[r²SCAN] orthorhombic BiLiSr [Pnma]: calculated largest energy gap near the Fermi level = 0.968 eV, calculated gap between the highest occupied and lowest unoccupied levels = 0.968 eV
[r²SCAN] trigonal trihydrogen hexacyanocobaltate [P-31m], N_i^{0}, supercell size: 32 atoms (remark: doubtful): maximum spin magnetic moment on a single atom = 2.724 Bohr magnetons
[GGA-PBEsol] Mg3SSe2 [Immm], (001) surface, 11.4 Å film: CBM depth below vacuum = 3.78 eV
[HSE] orthorhombic S3Se2Zn5 [Imm2], (010) surface plane, 9.7 Å thick layer: CBM depth below vacuum = 3.25 eV
[DFT-LDA] tetragonal AgNaS4SnZn [I-4]: calculated bandgap = 0.79 eV
[DFT-LDA] MgZrSe2 [P63/mmc], (10-10) surface, 9.6 Å film (remark: doubtful: it includes the strain energy of another functional's geometry): specific surface energy = 1.16 J/m2
[HSE] orthorhombic Cd2HgS2Se [Cmc21], (100) surface plane, 12.6 Å thick layer: specific surface energy = 0.34 J/m2
[r²SCAN] trigonal niobium hemicarbide [P-3m1], Cd_Nb, 1 in every 18 substituted: cell length a = 3.140 Å, c-axis length = 4.991 Å, ⟨d⟩ from the doped site to its 3 NNs = 2.451 Å, per-atom volume change ΔV/V_0 = 0.656 %
[HSE] IrIn2O6 [Pnnm], (001) surface, 17.4 Å film: calculated bandgap = 0.00 eV
[r²SCAN+rVV10] D019 Co3Mo, vanadium substitutional on cobalt, 1 in every 18 substituted (remark: doubtful: it includes the strain energy of another functional's geometry): substitutional energy = 0.05 eV
[HSE] trigonal In6MgSn2 [P-3m1]: calculated bandgap = 0.00 eV
[r²SCAN] tetragonal dialuminum triselenide [I41md], In_Al, 1 in every 16 substituted: substitutional energy = 0.83 eV